{"formula": "Li2Cd2Ag", "sg": "#85", "case": "superlattice, 2/2 stacking", "xc": "r2SCAN", "D_calc [g cm⁻³]": 6.424, "mean NN distance [Å]": 2.737, "a [Å]": 7.255, "unit-cell edge length c [Å]": 6.809, "average nearest-neighbor distance around Cd (CN = 12) [Å]": 3.029}